amorphous SiO2 with 4.1×10¹⁴ OH/cm², reaction [C2H3O2]* + Hf(MeCp)2Me(OMe) → Me* + [C2H3O2]Hf(MeCp)2(OMe) (Hf(MeCp)2Me(OMe) = methoxo(methyl)bis(methylcyclopentadienyl)hafnium) at a full inhibitor layer of acetic acid (bound by AcOH + OH* → C2H3O2* + H2O; 3.4 per nm²), less one molecule per cell,, A = 1.45 nm² per cell
functional: ωB97M-V//r2SCAN+rVV10
remark: not checked against measurements; one patch of a glass that a learned potential made; the slab has a lower form
reaction energy with the products still adsorbed, referenced to the separated reactants: -1.54 eV

splitting of W(CO)5* into co-products W(CO)4* and CO* on the (110) face of tungsten
functional: r2SCAN+rVV10//rev-vdW-DF2
remark: this method puts whole depositions too far uphill
ΔrE for separately adsorbed species: -0.22 eV

a single F adatom on bare Si(100), with buckled dimers (p(2×2))
functional: transition-state theory on r2SCAN+rVV10
remark: this method missed its lab check on barriers; may depend on the cell and k-mesh; the prefactor is assumed, and may be tenfold off
rate constant k_hop(25 °C) per path, easiest direction: 3.9e-20 s⁻¹
rate constant k_hop(100 °C) per path, easiest direction: 1.5e-13 s⁻¹
rate constant k_hop(250 °C) per path, easiest direction: 4.8e-06 s⁻¹
rate constant k_hop(400 °C) per path, easiest direction: 0.077 s⁻¹

amorphous oxide of Ga and Zn in the atomic ratio 1:1, O atom (bonded to 2 Ga and 1 Zn at 1.84 to 2.06 Å), quenched structure 2, no defects
functional: r2SCAN with semicore states
remark: such values missed their lab check; a learned potential made the glass
nuclear quadrupole coupling constant C_Q of ¹⁷O: -3.10 MHz

CH2N(CH2)NH2 adsorbed on Ir(111)
functional: r2SCAN+rVV10//rev-vdW-DF2
remark: the same calculation in rev-vdW-DF2 missed its lab check
formation energy relative to CH4(g), NH3(g) and H2(g): 2.01 eV

isolated TiO2(001) slab of 6 cation layers cleaved from bulk anatase (I41/amd), no adsorbates
functional: r2SCAN+rVV10
remark: not checked against measurements
layer-resolved ECoN averaged over both slab faces, cation layer 1 from the surface: 4.2
layer-resolved ECoN averaged over both slab faces, cation layer 2 from the surface: 6.0
layer-resolved ECoN averaged over both slab faces, cation layer 3 from the surface: 6.0

hydroxylated monoclinic HfO2(-111), with 2.3 terminal OH and 2.3 bridging OH per nm², surface Hf atom (bonded to 6 O, and to O of the adsorbate; 1.6 Å below the adsorbate-free surface's top heavy atom) beside the adsorbed product of the step O-H* + O-Hf(OH)3* → (O)2Hf(OH)2* + H2O (earlier: HfCl4 binds at O-H and loses Cl as HCl, then H2O replaces the grafted group's Cl with OH, releasing HCl (three times)), coverage 0.76 per nm²
functional: r2SCAN on r2SCAN+rVV10 geometries
remark: the product may have lower forms
Hf Bader charge (ground state): 2.65 e
Bader charge of Hf with the core hole (hole charge included): 2.79 e

gaseous ZnH(OMe), name: hydrido(methoxo)zinc
functional: ωB97M-V//ωB97X-D3(BJ)
contribution of oxygen 2p atomic orbitals to the molecular orbital that loses an electron on vertical ionization: 78 %
contribution of hydrogen 1s atomic orbitals to the molecular orbital that loses an electron on vertical ionization: 13 %
contribution of carbon 2p atomic orbitals to the molecular orbital that loses an electron on vertical ionization: 4 %
RMS radius of the orbital vacated by vertical ionization: 1.3 Å

silver–cadmium neutral-atom pair in isolation, most stable electronic state found, plus sign indicates excess positive charge on the Cd side
functional: scalar-relativistic r2SCAN
dipole moment with the atoms 1.4 Å apart: 0.46 D
dipole moment with the atoms 1.5 Å apart: 0.49 D
dipole moment with the atoms 1.6 Å apart: 0.49 D
dipole moment with the atoms 1.8 Å apart: 0.48 D
dipole moment with the atoms 2 Å apart: 0.47 D
dipole moment with the atoms 2.2 Å apart: 0.49 D

an O vacancy with added 2 H near the interface of amorphous Al2O3 on bixbyite In2O3(001), 5.2 Å into the amorphous Al2O3 from interface 1
functional: TASK
remark: one site in one model; the passivant doesn't stay bonded at the defect; includes a wider rearrangement of the stack; the same calculation in HSE06 missed its lab check
ε(+4/+2) − E_VBM of bixbyite In2O3: 1.67 eV

the reaction Ir(EtCp)* → Ir* + (EtCp)* on Si-terminated IrSi(011) (axes b < a < c)
functional: harmonic transition-state theory on optB88-vdW//rev-vdW-DF2
remark: the same calculation in rev-vdW-DF2 missed its lab check on barriers; DFT didn't follow the whole path
200 °C forward rate constant, log10(k/s⁻¹): -13.5
300 °C forward rate constant, log10(k/s⁻¹): -9.0
400 °C forward rate constant, log10(k/s⁻¹): -5.8
log10 of the site-normalized backward rate constant in s⁻¹ at unit coverages, 300 °C: 1.8

underdense amorphous InGaZnO4 of density 5.24 g/cm³, In atom (bonded to 5 O; 3.63 Å from the defect) at interstitial H (charge -1; as H on metal; nearest metals Zn at 1.7 Å, Zn at 1.8 Å, Ga at 3.3 Å, In at 3.5 Å and In at 3.6 Å)
functional: HSE06 on r2SCAN geometries
remark: such values missed their lab check, which had only other elements; a learned potential made the glass; usually not the lowest form at this charge; includes a lasting rearrangement of the glass
¹¹⁵In quadrupolar coupling constant C_Q: -361 MHz

polar orthorhombic (Pca21) Hf0.5Zr0.5O2 with Er on 6.25% of the cation sites and compensating vacancies on 1.56% of the O sites, (111) film at +2% biaxial strain, one quasi-random Hf15Zr15Er2O63 cell, single domain, axis 1 the long one and 3 along the polarization as counted from fluorite
functional: r²SCAN
remark: not checked against measurements
elastic stiffness coefficient c44 (Voigt notation): 76 GPa
elastic stiffness coefficient c55 (Voigt notation): 49 GPa
elastic stiffness coefficient c66 (Voigt notation): 93 GPa

reaction Ru(cymene)(tmm)* → Ru(cymene)* + tmm* on Ru(0001), cymene: p-cymene, tmm: trimethylenemethane
functional: harmonic transition-state theory on r2SCAN+rVV10//rev-vdW-DF2
remark: the same calculation in rev-vdW-DF2 missed its lab check on barriers; the path may rise further; only an estimate, as no saddle converged
200 °C forward rate constant, log10(k/s⁻¹): 0.1
300 °C forward rate constant, log10(k/s⁻¹): 2.3
400 °C forward rate constant, log10(k/s⁻¹): 4.0
log10 of the site-normalized backward rate constant in s⁻¹ at unit coverages, 300 °C: -24.6
log₁₀ of the surface reaction probability per collision from the gas phase at 300 °C: 0.0

one K atom on a free-standing 1H-WSe2 monolayer with an Se tetravacancy, two adjacent sites vacant in both the top and bottom faces, saddle-point geometry for through-sheet diffusion
functional: r2SCAN+rVV10
normal distance to the central plane of the 2D layer: 0.04 Å
net Bader charge of K: 0.71 e
Hirshfeld spin moment of K: 0.01 μB
total magnetisation: 1 μB
d_min(K–W): 2.85 Å
d_min(K–Se): 3.23 Å

initially clean AlN(10-10) after adsorption of 4.3 F atoms per nm², reaction 1/2 F2(g) → F(surface), surface area of 0.93 nm² per cell
functional: r2SCAN+rVV10
remark: not checked against measurements; a rebuilt layer, which a real surface needn't reach
coverage-averaged reaction energy, 0 → this coverage: -4.27 eV
mean energy of reaction for raising the coverage from 2.2 per nm² to this value: -4.47 eV

amorphous In-Ga-Zn-O (In:Ga:Zn = 4:2:3), O atom (neighbours Ga at 1.89 Å (which has 5 O), In at 2.15 Å (4 O), In at 2.22 Å (6 O); 3.09 Å from the defect) at an O vacancy (charge +1; the missing O was bonded to 1 In, 1 Ga and 1 Zn; nearest metals Ga at 1.7 Å, In at 2.0 Å, Zn at 2.3 Å, In at 3.2 Å and Zn at 3.4 Å)
functional: HSE06 on r2SCAN geometries
remark: a learned potential made the glass; this form is never the stable one in HSE06
s-orbital spin population in the atom's PAW sphere: 0.006 electrons
np↑ − np↓ within the atomic PAW sphere: 0.086 electrons

initially bare Cu(110), after adsorbing 11.2 Br per nm², removal of one surface atom as CuBr2(g), 0.72 nm² cell
functional: RPBE//r2SCAN+rVV10
remark: not checked against measurements; a rebuilt layer, which a real surface needn't reach; an upper bound
energy cost of removal at the easiest site found, with any ligands abstracted from the surface: 0.72 eV

neon–cesium neutral-atom pair in isolation, lowest state found, E(AB) − E(A) − E(B)
functional: scalar-relativistic LDA
remark: not checked against measurements
pair interaction energy at an interatomic distance of 1.2 Å: 40.83 eV
pair interaction energy at an interatomic distance of 1.3 Å: 28.40 eV
pair interaction energy at an interatomic distance of 1.4 Å: 20.12 eV
pair interaction energy at an interatomic distance of 1.5 Å: 14.35 eV
pair interaction energy at an interatomic distance of 1.6 Å: 10.19 eV
pair interaction energy at an interatomic distance of 1.8 Å: 4.990 eV

gas-phase dissociation SnH2(OMe) → SnH(OMe) + H
functional: CCSD(T)//ωB97X-D3(BJ)
remark: not checked against measurements
D_0: 1.45 eV

amorphous oxide of In and Zn in the atomic ratio 1:5, 12 O atoms (those within 4 Å of the defect) at an O vacancy holding one H (charge +1; as H on metal; the missing O was bonded to 1 In and 4 Zn; nearest metals Zn at 1.8 Å, Zn at 2.2 Å, In at 2.2 Å, Zn at 2.6 Å and Zn at 2.7 Å)
functional: r²SCAN
remark: not checked against measurements; a learned potential made the glass; without the cell's charged background, about 0.2 eV higher per unit of positive charge
mean O 1s binding energy shift in the initial-state approximation, relative to the same atoms without the defect: -0.12 eV

Hf0.5Zr0.5O2:Gd (Pca2₁, 12.5% cation-site substitution, 3.12% of O sites vacant for charge balance), fully relaxed, one Hf14Zr14Gd4O62 special quasirandom structure (SQS), single-domain, x_1 along the long axis and x_3 along P, with P referenced to fluorite
functional: r2SCAN+rVV10
remark: not checked against measurements
elastic stiffness coefficient c44 (Voigt notation): 75 GPa
elastic stiffness coefficient c55 (Voigt notation): 62 GPa
elastic stiffness coefficient c66 (Voigt notation): 99 GPa

otherwise clean (110)-oriented GaAs surface, reaction H* + H* → H2(g) (recombinative desorption) at two bonded surface atoms (Ga-H and As-H), A = 1.35 nm² per surface cell
functional: HSE06-D3(BJ)//r2SCAN+rVV10
remark: not checked against measurements
overall reaction energy, products separated: 0.22 eV
reaction energy, final state = products on the surface before desorption: 0.11 eV
E_des (product): 0.11 eV

amorphous oxide of Ga and Zn in the atomic ratio 1:2, Zn atom (neighbours O at 1.90, 1.98 and 2.10 Å; H at 1.68 Å; nearest metal Zn at 2.78 Å; 1.68 Å from the defect) at an O vacancy holding one H (charge 0; as H on metal; the missing O was bonded to 1 Ga and 3 Zn; nearest metals Ga at 2.0 Å, Zn at 2.0 Å, Zn at 2.3 Å, Zn at 2.6 Å and Ga at 3.5 Å)
functional: LAK on r2SCAN geometries
remark: not checked against measurements; a learned potential made the glass; the isotropic part lacks core polarization; this form is never the stable one in HSE06
⁶⁷Zn isotropic hf coupling: 16.4 MHz
zinc-67 principal hyperfine parameter A of smallest magnitude: 14.8 MHz
intermediate-magnitude principal component of the zinc-67 hyperfine interaction: 15.2 MHz
largest-magnitude ⁶⁷Zn A-tensor principal component: 19.1 MHz

one Mg atom in Nb(110) (substitutional site, top surface layer)
functional: r2SCAN+rVV10 on rescaled rev-vdW-DF2 geometries
remark: the same calculation in rev-vdW-DF2 missed its lab check on pure metals
substitution energy of Mg for Nb relative to bulk Mg and bulk Nb: -0.19 eV
segregation energy E_seg with respect to the same type of site at a depth of 4.6 Å (negative if this site is favoured): -1.03 eV

Al0.83Sc0.17N (wurtzite), O content 12.5% of anion sites, compensating cation vacancies 4.17% of cation sites, unstressed, disorder represented by a single Al38Sc8N42O6 quasirandom cell
functional: PBEsol
remark: the same calculation in HSE06 missed its lab check
computed energy band gap (counting any defect levels): 3.07 eV

the gas-phase dissociative electron attachment e⁻ + GeEt2 → GeEt + C2H5⁻
functional: CCSD(T)//ωB97X-D3(BJ)
remark: not checked against measurements
thermochemical threshold at 0 K: 2.81 eV

electron-impact ion-pair formation of Be⁺ and S⁻ from gas-phase BeS
functional: PBE0-D3(BJ)//ωB97X-D3(BJ)
remark: not checked against measurements
thermochemical threshold at 0 K: 10.29 eV

gaseous AsBr, name: arsenic monobromide
functional: ωB97M-V//ωB97X-D3(BJ)
As(4p) character of the attached electron's orbital at the anion's equilibrium geometry: 92 %
Br(4p) character of the attached electron's orbital at the anion's equilibrium geometry: 6 %
excess-electron orbital RMS radius (optimised anion): 1.8 Å

gaseous VHCl3
functional: ωB97M-V//ωB97X-D3(BJ)
spin multiplicity M of the ground electronic state: 2

α-Al2O3 (R-3c), Cl on O's site next to interstitial O, charge +1, C1 symmetry, local vibrational mode: the only one, mainly a stretch of O-O
functional: r²SCAN
remark: its lab check passed, but had no case like this; the structure may be metastable in r2SCAN
harmonic vibrational wavenumber: 1142 cm^-1
harmonic vibrational frequency with ¹⁸O substituted for ¹⁶O at the defect O atom: 1111 cm^-1
harmonic vibrational frequency with one ¹⁶O atom 1.42 Å from the defect's O replaced by ¹⁸O: 1113 cm^-1

Heusler Cu2ZrAl (Fm-3m)
functional: TASK
remark: not checked against measurements
spin-summed Fermi surface area: 24.8 Å⁻²
Fermi velocity averaged over the Fermi surface: 8.03 ×10⁵ m/s
Fermi-level DOS per atom: 0.286 states/(eV atom)